{"formula": "ScInAlN3", "sg": "P3m1", "xc": "GW (G0W0@PBE)", "computed VBM–CBM gap [eV]": 2.81}
{"formula": "Al3In", "sg": "Pm-3m", "case": "-1.5% biaxial strain in the (111) plane", "xc": "DFT-LDA", "electronic density of states near the Fermi level (within about 0.2 eV) [states/eV per atom]": 0.425, "mean Fermi velocity ⟨v_F⟩ [10⁵ m/s]": 12.18, "E_strain [meV atom⁻¹]": 2.711, "half-trace of the in-plane stress tensor (compression negative) [GPa]": -1.896}
{"formula": "Sr2TaSnO6", "sg": "P4/mmm", "xc": "GGA-PBEsol", "volume [Å³ per atom]": 13.7}
{"formula": "CaLaLi4Ge4", "sg": "C2/m", "xc": "GGA-PBE", "volume [Å³ per atom]": 20.4}
{"formula": "Bi4PO4I", "sg": "C2/m", "xc": "SevenNet-0 (machine-learned potential)", "bulk modulus B [GPa]": 51}
{"formula": "PbSnSeTe", "sg": "P4/mmm", "case": "+1.5% equibiaxial strain in (001)", "xc": "DFT-LDA", "volume [Å³ per atom]": 29.9}
{"formula": "MoTe2", "case": "2D slab", "xc": "PET-OMat-S (machine-learned potential)", "mean 2D Young's modulus [N/m]": 73.31}
{"formula": "PbCl2", "case": "2D slab, uniaxial Δa/a_0 = +1% at fixed transverse dimensions, with a the shortest lattice vector", "xc": "PET-OMAD-S (machine-learned potential)", "E_strain [meV atom⁻¹]": 0.242, "uniaxial stress as force per unit width (positive for tension) [N/m]": 0.147}